Simulation summary

Compound	Symmetry	System	Method	N(E) within ~0.2 eV of E_F [states/eV per atom]
Hf2MoSiC4	P3m1	uniaxial ε_[1-100] = +2.25%, ε_⊥ = 0	r2SCAN+SOC	0.286